Simulation summary

Formula; Symmetry; Case; Theory; Remark; Maximum zone-center phonon frequency (no LO-TO splitting) [cm⁻¹]
tetragonal CHN; I4mm, #107; at 2 GPa; rVV10; without LO-TO splitting; 3128
C15 CaIr2; Fd-3m, #227; -; PBEsol; without LO-TO splitting; 237
C14H10Cl4FeO2S7; P-1; at 4 GPa; MACE-MPA-0+D3(BJ) (machine-learned potential); without LO-TO splitting; 3137
ZrTa4; Fmmm, #69; -; EAM (force field); without LO-TO splitting; 186